First-principles data

Q: What does PBEsol give for Cs<sub>2</sub>NaMoF<sub>6</sub> [#225]?
A: The cell volume per atom is 17.0 Å³/atom.

Task: estimate the PBE result for CsCuMgF<sub>6</sub> [#74].
Answer: magnetic moment per atom 0.00 μB per atom

Task: estimate the r²SCAN+U result for FeMoTeO<sub>6</sub> [#18].
Answer: ΔE<sub>f</sub> -1.61 eV per atom

Task: estimate the r2SCAN result for MnCuGa [#63].
Answer: magnetic moment per atom 0.00 μB per atom